Q: What does r2SCAN give for cubic Ni24Ru3OsZn4 intermetallic [Pm-3m]?
A: The V/N is 11 Å3/atom.